Calculated properties

Within GGA-PBEsol, the Al2CS(11-20) surface (No. 160) (3.4 Å film) is found to have an electronic DOS in a window of about ±0.2 eV centered on the Fermi energy of 0.500 states/eV per atom.
vacancy-ordered double perovskite Cl6Rb2Sn was studied in r²SCAN+D3(BJ)-ATM, where its static dielectric constant κ equals 6.0.
Ga2InN3 (P21/m) was studied in RPBE (remark: doubtful), where its electronic DOS in a window of about ±0.4 eV centered on the Fermi energy equals 0.013 states/eV per atom.
Ru2Cl3Br3 (Amm2) was studied in rVV10, where its lattice parameter a equals 5.820 Å, its b-axis length equals 10.82 Å and its cell parameter along the c axis equals 6.258 Å.
A neutral native Cu interstitial in Cu4RbS3 (No. 123) (32-atom cell, from the pure elements) was studied in PET-OMAD-S (machine-learned potential), where its formation enthalpy equals 0.71 eV.
Within MACE-MPA-0 (machine-learned potential), the (10-10) surface of dhcp Al (P63/mmc) (9.9 Å film) is found to have a surface energy per unit area of 0.80 J/m^2. When Al (Fm-3m) is measured, the mean surface energy is 0.98 J/m² (solid-vapor surface).
the rhombohedral Bi(11-20) surface (No. 166) (11.4 Å film) was studied in GGA-PBE, where its surface energy per unit area equals 0.35 J/m^2. Measurements on Bi (phase not stated) find a mean surface energy of 0.5 J/m² (513 K).
Within PBE+D3(BJ), a two-dimensional structure of Mo2S6W (No. 8) (2 layers) (remark: doubtful) is found to have an ionisation energy of 5.29 eV.
Ni3Te2 (No. 11) was studied in GGA-PBE, where its electronic DOS in a window of about ±0.2 eV centered on the Fermi energy equals 0.885 states/eV per atom.
Within GGA-PBE, the C2LaNi(010) surface (No. 38) (4.6 Å film) is found to have an electronic DOS in a window of about ±0.2 eV centered on the Fermi energy of 0.740 states/eV per atom.
Within PBE+D3(BJ), a two-dimensional structure of S2Se2TiZr (No. 6) (1 layer) is found to have a work function φ of 5.43 eV.
Hf2NbO16TaTi4 (No. 44) was studied in MACE-MPA-0 (machine-learned potential), where its formation energy equals -3.21 eV per atom.
Within GGA-PBEsol, the (111) surface of Ag (Fm-3m) (16.4 Å film) is found to have a ⟨dNN⟩ of 2.862 Å, a vertical distance between the film's topmost and bottommost nuclei of 14.03 Å and a minimum nearest-neighbour distance of 2.858 Å.
Within HSE03, the (11-20) surface of HgZnSeTe (P3m1) (10.8 Å film) is found to have an ionisation energy of 5.73 eV.
LaO3Y (No. 156) was studied in PBE0@PBE, where its computed minimum direct band gap equals 7.125 eV.
The (001) surface of rock-salt HfN (Fm-3m) (13.5 Å film) was studied in r²SCAN, where its work function φ equals 2.10 eV. As measured, HfN (Fm-3m) has a work function of 3.7 eV.
Within SevenNet-l3i5+D3(BJ) (machine-learned potential), a neutral native Hf interstitial in anatase HfO2 (30-atom cell, O-rich) is found to have a formation enthalpy of 15.13 eV.
Ga2NP (No. 156) was studied in GGA-PBE, where its lattice parameter a equals 3.554 Å and its cell parameter along the c axis equals 5.900 Å.
A sheet of In2TeSe (R3m) (3 layers) was studied in PBE+D3(BJ), where its ⟨dNN⟩ equals 2.755 Å, its vertical height h between the lowest and highest atoms equals 22.43 Å and its mean spacing of neighbouring layers equals 8.477 Å.
the AlN4Y3(11-20) surface (No. 166) (8.3 Å film) was studied in GGA-PBEsol, where its E_vac − E_CBM equals 2.46 eV.
the Al2AsInSb2(010) surface (No. 8) (6.6 Å film) was studied in PBE+D4, where its ionisation energy equals 4.90 eV.
A sheet of ZrSnS4 (P2/m) (1 layer) was studied in HSE, where its computed minimum direct band gap equals 1.797 eV.
Within GGA-PBE, the AlCuH4(100) surface (No. 65) (8.8 Å film) is found to have a computed band gap of 0.00 eV.
BaSrTi2O6 (R3m) was studied in GGA-PBE, where its average ε∞ equals 5.701, its orientationally averaged refractive index in the long-wavelength limit equals 2.388 and its Δn (ne − no) equals -0.108. As measured, Ba0.5Sr0.5TiO3 (alloy, Pm-3m) has an electronic permittivity of 5.72 (298 K, square of refractive index, film deposited at 40% OMR, refractive index squared) and a refractive index of 2.45 (film, at 470 nm, 298 K).